Calculated properties

Rb2SeCl4IBr (I4mm) / DFT (PBEsol) / atomic volume: 30.7 Å³ per atom
ScAlN2 (R3m), at 3 GPa / DFT (r2SCAN) / atomic volume: 12.2 Å³ per atom